{"compound": "LaPd9In2", "space_group": "P4/mmm", "method": "r²SCAN", "EFG Vzz (La) [×10²¹ V/m²]": -2.76, "electric field gradient asymmetry η at the lanthanum nucleus": 0.00, "magnitude of CQ(La) [MHz]": 13.7, "highest La NQR frequency [MHz]": 2.94, "EFG Vzz (In) [×10²¹ V/m²]": -1.10, "electric field gradient asymmetry η at the indium nucleus": 0.00}
{"compound": "rhombohedral yttrium scandate", "space_group": "R-3", "method": "r²SCAN", "EFG Vzz (Y) [×10²¹ V/m²]": 5.42, "electric field gradient asymmetry η at the yttrium nucleus": 0.00, "EFG Vzz (Sc) [×10²¹ V/m²]": 1.72, "electric field gradient asymmetry η at the scandium nucleus": 0.00, "magnitude of CQ(Sc) [MHz]": 9.14, "highest Sc NQR frequency [MHz]": 1.96}
{"compound": "orthorhombic CaCl5LiNa2", "space_group": "Cmc21", "method": "r2SCAN+rVV10", "EFG Vzz (Li) [×10²¹ V/m²]": 0.095, "electric field gradient asymmetry η at the lithium nucleus": 0.64, "magnitude of CQ(Li) [MHz]": 0.092, "highest Li NQR frequency [MHz]": 0.049, "EFG Vzz (Ca) [×10²¹ V/m²]": 0.69, "electric field gradient asymmetry η at the calcium nucleus": 0.89}
{"compound": "tetragonal F6LiNiTl", "space_group": "P42nm", "method": "r2SCAN+U", "EFG Vzz (Ni) [×10²¹ V/m²]": -0.57, "electric field gradient asymmetry η at the nickel nucleus": 0.23, "magnitude of CQ(Ni) [MHz]": 2.23, "highest Ni NQR frequency [MHz]": 1.13}
{"compound": "Sr2Au6Ga", "space_group": "Fm-3m", "method": "r²SCAN", "EFG Vzz (Sr) [×10²¹ V/m²]": 0.00, "EFG Vzz (Ga) [×10²¹ V/m²]": 0.00}
{"compound": "Y3Mg3PdCu2", "space_group": "P-62m", "method": "r²SCAN", "EFG Vzz (Y) [×10²¹ V/m²]": -1.49, "electric field gradient asymmetry η at the yttrium nucleus": 0.62, "EFG Vzz (Mg) [×10²¹ V/m²]": 0.50, "electric field gradient asymmetry η at the magnesium nucleus": 0.67, "magnitude of CQ(Mg) [MHz]": 2.42, "highest Mg NQR frequency [MHz]": 0.676}
{"compound": "orthorhombic CaO5Sn2", "space_group": "Cmcm", "method": "r²SCAN", "EFG Vzz (Ca) [×10²¹ V/m²]": 2.97, "electric field gradient asymmetry η at the calcium nucleus": 0.50, "magnitude of CQ(Ca) [MHz]": 2.93, "highest Ca NQR frequency [MHz]": 0.611, "EFG Vzz (Sn) [×10²¹ V/m²]": 4.32, "electric field gradient asymmetry η at the tin nucleus": 0.89}
{"compound": "NaAgNpBr6", "space_group": "P-31c", "method": "r2SCAN+U", "EFG Vzz (Br) [×10²¹ V/m²]": 15.0, "electric field gradient asymmetry η at the bromine nucleus": 0.70, "magnitude of CQ(Br) [MHz]": 112, "highest Br NQR frequency [MHz]": 60.5}
{"compound": "LaRh3Si2", "space_group": "P6/mmm", "method": "r²SCAN", "EFG Vzz (La) [×10²¹ V/m²]": 16.1, "electric field gradient asymmetry η at the lanthanum nucleus": 0.00, "magnitude of CQ(La) [MHz]": 80.4, "highest La NQR frequency [MHz]": 17.2, "EFG Vzz (Rh) [×10²¹ V/m²]": 2.35, "electric field gradient asymmetry η at the rhodium nucleus": 0.09}
{"compound": "Sc2Mg8Ag", "space_group": "P4/mmm", "method": "r²SCAN", "EFG Vzz (Sc) [×10²¹ V/m²]": -1.11, "electric field gradient asymmetry η at the scandium nucleus": 0.00, "magnitude of CQ(Sc) [MHz]": 5.92, "highest Sc NQR frequency [MHz]": 1.27, "EFG Vzz (Ag) [×10²¹ V/m²]": -5.23, "electric field gradient asymmetry η at the silver nucleus": 0.00}
{"compound": "NpPd2Si2", "space_group": "I4/mmm", "method": "r²SCAN", "EFG Vzz (Pd) [×10²¹ V/m²]": 0.39, "electric field gradient asymmetry η at the palladium nucleus": 0.79, "magnitude of CQ(Pd) [MHz]": 6.21, "highest Pd NQR frequency [MHz]": 1.70, "EFG Vzz (Si) [×10²¹ V/m²]": 1.15, "electric field gradient asymmetry η at the silicon nucleus": 0.04}
{"compound": "orthorhombic Ga4Mg2NiPd", "space_group": "Amm2", "method": "r²SCAN", "EFG Vzz (Ni) [×10²¹ V/m²]": 1.25, "electric field gradient asymmetry η at the nickel nucleus": 0.30, "magnitude of CQ(Ni) [MHz]": 4.88, "highest Ni NQR frequency [MHz]": 2.48, "EFG Vzz (Pd) [×10²¹ V/m²]": 3.19, "electric field gradient asymmetry η at the palladium nucleus": 0.16}